La2Sn2O7 (P21/c) / DFT-r2SCAN / shear modulus: 42 GPa / Young's modulus: 98 GPa
tetragonal Al3As2CuSe2 (No. 115) / r²SCAN+rVV10 / shear modulus: 37 GPa / Young's modulus: 94 GPa